Computed values

When NaIrTe2 (R-3m) is calculated with DFT-r2SCAN, the magnetic moment is 0.0 μ_B/atom.
We ran DFT-HSE06 on Fr2AgBi (Cmcm) and found that its calculated Eg^dir is 0.96 eV.